DFT results

TaRuN<sub>2</sub> in Pmm2, no. 25
functional: r2SCAN
E<sub>f</sub>: -0.4 eV atom⁻¹